Calculations on SiH3SiHSiH3 on silicon-terminated CoSi2(111) with a pre-existing 1,4-diisopropyl-1,4-diazabutadiene (iPr-DAD) coverage of 0.7 per nm² (1.49 nm² cell, iPr-dad: 1,4-diisopropyl-1,4-diazabutadiene) with r2SCAN+rVV10//rev-vdW-DF2 (remark: the same calculation in rev-vdW-DF2 missed its lab check on clean surfaces; a pose with a barely broken bond is lower; an adsorbed state may be short-lived) yield a formation energy (against SiH4(g) and H2(g)) of -1.35 eV. With rev-vdW-DF2, we obtain for atomic H adsorbed on Al-terminated θ-CuAl2(001) precovered with 16.4 H per nm² (in-plane cell area 1.46 nm²) (remark: this method missed its lab check on clean surfaces; the surface itself rearranges; the search may have missed a lower arrangement of the layer; may include a further rebuilding of the surface) a formation energy (against H2(g)) of 0.03 eV and a change in adsorption energy from the clean surface (positive if weaker) of 0.12 eV. Calculations on a near-interface Si vacancy in SiO2/Si0.75Ge0.25(110) with the Si0.75Ge0.25 strained to match Si (0.8 Å into Si0.75Ge0.25 from interface 2, site bonded to 1 O + 3 Si, EF at the Si0.75Ge0.25 VBM, against Si) with DFT (r2SCAN) (remark: one site in one model; not converged with the cell's size; not checked against measurements) yield a formation energy (charge -2) of 4.07 eV. With hybrid DFT (HSE06), we obtain for near-interface N_O in an a-Al2O3/a-InGaZnO4 stack (1.8 Å into the amorphous InGaZnO4 from interface 2, at a site bonded to 2 In + 2 Zn, Fermi level at the VBM of amorphous InGaZnO4, against N2 molecules and O2 molecules) (remark: one site in one model; includes a wider rearrangement of the stack; not converged with the cell's size; not checked against measurements) a formation energy (charge +2) of 1.75 eV. Calculations on CHCHCHCHCHCHO on Rh(100) with r2SCAN+rVV10//rev-vdW-DF2 (remark: the same calculation in rev-vdW-DF2 missed its lab check) yield a formation energy (against CH4(g), H2O(g) and H2(g)) of 4.98 eV. With HISS, we obtain for H_i near the nitrided SiO2/4H-SiC(11-20) interface (2.1 Å into the amorphous SiO2 from interface 1, bonded to 1 N at charge +1, bonded to 1 Si at charge -1, Fermi level at the VBM of 4H-SiC, against H2 molecules) (remark: one site in one model; its rebonding leaves an atom further out short of a bond; not checked against measurements) a formation energy (charge 0) of 2.02 eV. Calculations on near-interface Ga_Al in an a-Al2O3/a-InGa3Zn2O8 stack (0.8 Å into the amorphous Al2O3 from interface 1, at a site bonded to 6 O, Fermi level at the VBM of amorphous InGa3Zn2O8, against α-Ga and fcc Al) with HISS (remark: one site in one model; a hybrid's energy for a metal is a doubtful reference; not checked against measurements) yield a formation energy (charge 0) of 3.11 eV. Calculations on self-trapped holes (a peroxide at charge +2) in amorphous In-Ga oxide (In:Ga = 1:5) (VBM-site average, EF = E_CBM, vs. defect-free film) with DFT (r2SCAN) (remark: a learned potential made the glass; not checked against measurements, and a related check on crystals missed) yield a formation energy (charge +2) of 3.78 eV. Calculations on interstitial O in amorphous Ga-Zn oxide (Ga:Zn = 2:1) (at a site where it rests at charge 0 as a peroxide ion, with O bonded to Ga at 1.95 Å, Zn at 2.03 Å, Ga at 2.03 Å, and O bonded to Ga at 1.99 Å, Zn at 2.22 Å, Fermi level at the conduction band minimum, against ½O2) with HISS (remark: a learned potential made the glass; not checked against measurements, and a related check on crystals missed; one site in one model; includes a lasting rearrangement of the glass) yield a formation energy (charge -2) of -3.14 eV. Calculations on CH on N-precovered Ir(111) (3.9 N/nm²) (in-plane cell area 1.03 nm²) with optB88-vdW//rev-vdW-DF2 (remark: the same calculation in rev-vdW-DF2 missed its lab check on clean surfaces) yield a formation energy (against CH4(g) and H2(g)) of 0.91 eV and a change in adsorption energy from the clean surface (positive if weaker) of 0.42 eV. Calculations on a near-interface hydrogen interstitial in a-HfO2/ML-WSe2 (0.4 Å into the monolayer WSe2 from interface 2, bonded to 1 O at charge +1, bonded to 2 Hf at charge -1, Fermi level at the VBM of monolayer WSe2, against H2 molecules) with HSE06+D3(BJ) (remark: one site in one model; not checked against measurements) yield a formation energy (charge +1) of -1.57 eV and a formation energy (charge 0) of 1.98 eV. With HISS, we obtain for a near-interface oxygen vacancy in the Al2O3/In-terminated InP(001) stack (0.1 Å into the amorphous Al2O3 from interface 1, the upper cation-terminated (001) face of InP against Al2O3, at a site bonded to 1 Al + 2 In, Fermi level at the VBM of InP, against O2 molecules) (remark: one site in one model; includes a wider rearrangement of the stack; not converged with the cell's size; not checked against measurements) a formation energy (charge +1) of 4.26 eV. With DD-PBE0, we obtain for one added water molecule (whole or as two hydroxyls) in amorphous InGaZnO4 of low density (5.53 g/cm³) (at a site beside a void where it rests at charge 0 as two hydroxyls, with O bonded to Zn at 1.96 Å, Zn at 2.00 Å, Zn at 2.02 Å, and O bonded to Zn at 2.00 Å, In at 2.11 Å, Fermi level at the conduction band minimum, against water vapour) (remark: a learned potential made the glass; not checked against measurements, and a related check on crystals missed; without dispersion; one site in one model; includes a lasting rearrangement of the glass) a formation energy (charge 0) of -1.78 eV. With r2SCAN+rVV10//rev-vdW-DF2, we obtain for Mo(CH3C(CH2)(CH3)N)((CH3)3CN) adsorbed on Si-terminated Mo5Si3(110) (remark: the same calculation in rev-vdW-DF2 missed its lab check) a formation energy (against Mo(s), CH4(g), NH3(g) and H2(g)) of 4.88 eV. Calculations on SiHCl2 on IrSi(011) (axes b < a < c), Si termination, precovered with 7.6 Si per nm² (in-plane cell area 1.57 nm²) with RPBE//rev-vdW-DF2 (remark: the same calculation in rev-vdW-DF2 missed its lab check on clean surfaces; a pose with a barely broken bond is lower; an adsorbed state may be short-lived) yield a formation energy (against HCl(g), SiH4(g) and H2(g)) of -1.65 eV and a change in adsorption energy from the clean surface (positive if weaker) of 0.65 eV. Calculations on SiH3SiH2 on Si-precovered Ru(10-15) (5.9 Si/nm²) (in-plane cell area 1.35 nm²) with r2SCAN+rVV10//rev-vdW-DF2 (remark: the same calculation in rev-vdW-DF2 missed its lab check on clean surfaces; an adsorbate has partly split) yield a formation energy (against SiH4(g) and H2(g)) of -4.20 eV. Calculations on interstitial O near the interface of SiO2 on Si(110) (1.2 Å into the Si from interface 2, bonded to 2 Si at charge 0, bonded to 2 Si at charge -2, Fermi level at the VBM of Si, against O2 molecules) with hybrid DFT (HSE06) (remark: one site in one model; its rebonding leaves an atom further out short of a bond; not checked against measurements) yield a formation energy (charge -2) of 1.27 eV. With optB88-vdW//rev-vdW-DF2, we obtain for Al(dmap)(CH3) adsorbed on Al/Ni-terminated NiAl(110) precovered with 3.2 Al(CH3) per nm² (0.94 nm² cell, dmap: 1-dimethylamino-2-propoxide) (remark: the same calculation in rev-vdW-DF2 missed its lab check on clean surfaces) a formation energy (against Al(s), CH4(g), H2O(g), NH3(g) and H2(g)) of 1.55 eV and a change in adsorption energy from the clean surface (positive if weaker) of 0.00 eV. Calculations on AlHF adsorbed on Al-terminated D023-ZrAl3(110) with rev-vdW-DF2 (remark: this method missed its lab check) yield a formation energy (against Al(s) and HF(g)) of -2.08 eV. Calculations on SiIOCH3 adsorbed on Si-terminated ZrSi2(021) (axes c < a < b) with RPBE//rev-vdW-DF2 (remark: the same calculation in rev-vdW-DF2 missed its lab check) yield a formation energy (against CH4(g), H2O(g), SiH4(g), HI(g) and H2(g)) of -0.40 eV. With r2SCAN+rVV10//rev-vdW-DF2, we obtain for Sc(CH3NCH2)(N(CH3)2) adsorbed on Sc/Si-terminated ScSi(010) (axes c < a < b) (remark: the same calculation in rev-vdW-DF2 missed its lab check) a formation energy (against Sc(s), CH4(g), NH3(g) and H2(g)) of 1.23 eV. Calculations on a Ge vacancy near the interface between SiO2 and relaxed Si0.25Ge0.75(001) (2.1 Å from interface 2 into the Si0.25Ge0.75, site bonded to 2 Ge plus 2 Si, EF at Si0.25Ge0.75 valence-band top, chemical potential from Ge) with DFT (r2SCAN) (remark: one site in one model; not converged with the cell's size; not checked against measurements) yield a formation energy (charge +1) of 3.01 eV and a formation energy (charge 0) of 2.60 eV. With hybrid DFT (HSE06), we obtain for interstitial O near SiO2 on Si-strained Si0.5Ge0.5(001) (2.4 Å into the amorphous SiO2 from interface 1, bonded to 2 Si at charge 0, bonded to 2 Si at charge -2, Fermi level at the VBM of Si0.5Ge0.5, against O2 molecules) (remark: one site in one model; the defect moves or rebonds away from this site; its depth differs with its charge; not checked against measurements) a formation energy (charge -1) of 1.22 eV. Calculations on CH2* on Al/Rh-terminated RhAl(110) precovered with 5.9 Al(CH3)/nm² (in-plane cell area 1.01 nm²) with rev-vdW-DF2 (remark: this method missed its lab check on clean surfaces) yield a formation energy (against CH4(g) and H2(g)) of 1.98 eV and a change in adsorption energy from the clean surface (positive if weaker) of 0.69 eV. Calculations on Ti(CH3)Cl* on Si/Ti-terminated Ti5Si3(0001) with r2SCAN+rVV10//rev-vdW-DF2 (remark: the same calculation in rev-vdW-DF2 missed its lab check; run without spin, with rev-vdW-DF2's change with spin added; the program warned about an electronic state) yield a formation energy (against Ti(s), CH4(g), HCl(g) and H2(g)) of -2.77 eV. Calculations on Ru(PF3) adsorbed on the Ru/Si-terminated (110) facet of RuSi with CsCl-type structure at an P precoverage of 6.2 per nm² (in-plane cell area 0.97 nm²) with RPBE//rev-vdW-DF2 (remark: the same calculation in rev-vdW-DF2 missed its lab check on clean surfaces) yield a formation energy (against Ru(s), HF(g), PH3(g) and H2(g)) of -1.39 eV and a change in adsorption energy from the clean surface (positive if weaker) of -0.85 eV. With hybrid DFT (HSE06), we obtain for N on O's site near the interface of amorphous HfO2 on amorphous InGaZn4O7 (0.7 Å into the amorphous HfO2 from interface 2, at a site bonded to 3 Hf, Fermi level at the VBM of amorphous InGaZn4O7, against N2 molecules and O2 molecules) (remark: one site in one model; not converged with the cell's size; not checked against measurements) a formation energy (charge +1) of 2.86 eV. Calculations on an interstitial O2 molecule in a-InGaZnO of composition In:Ga:Zn = 1:1:2 (relative to O2 gas with EF at the conduction band minimum, for a void-adjacent site whose q = 0 configuration is triplet O2 with neither O metal-bound) with DFT (r2SCAN) (remark: a learned potential made the glass; not checked against measurements, and a related check on crystals missed; without dispersion; one site in one model; includes a lasting rearrangement of the glass) yield a formation energy (charge -2) of -0.12 eV. Calculations on interstitial H near the interfaces of Hf0.5Zr0.5O2 over SiO2 on Si(001) (2.3 Å into the amorphous Hf0.5Zr0.5O2 from interface 2, the first interface of SiO2 with Hf0.5Zr0.5O2, bonded to 1 O at charge +1, bonded to 2 Hf at charge -1, Fermi level at the VBM of Si, against H2 molecules) with hybrid DFT (HSE06) (remark: one site in one model; includes a wider rearrangement of the stack; the H stays a proton, with its electrons on the stack's own atoms; not checked against measurements) yield a formation energy (charge 0) of 0.67 eV. Calculations on SiH2I* on Ni/Si-terminated NiSi(111) precovered with 8.6 CO/nm² (in-plane cell area 1.16 nm²) with r2SCAN+rVV10//rev-vdW-DF2 (remark: the same calculation in rev-vdW-DF2 missed its lab check on clean surfaces; the surface itself rearranges; the layer rearranges into a higher form than its reference, and a lower one may exist) yield a formation energy (against SiH4(g), HI(g) and H2(g)) of -1.01 eV and a change in adsorption energy from the clean surface (positive if weaker) of 0.94 eV. Calculations on a near-interface Ga vacancy, SiO2 on the polar faces of GaN (3.9 Å into the GaN from interface 2, the N face, (000-1), of GaN against SiO2, at a site bonded to 4 N, Fermi level at the VBM of GaN, against α-Ga) with hybrid DFT (HSE06) (remark: one site in one model; the defect moves or rebonds away from this site; not converged with the cell's size; an unsure charge correction; a hybrid's energy for a metal is a doubtful reference; not checked against measurements) yield a formation energy (charge +4) of 4.12 eV and a formation energy (charge +3) of 4.26 eV. With r2SCAN+rVV10//rev-vdW-DF2, we obtain for CH3CH(CH3)O on Co(0001) (remark: the same calculation in rev-vdW-DF2 missed its lab check) a formation energy (against CH4(g), H2O(g) and H2(g)) of 1.03 eV.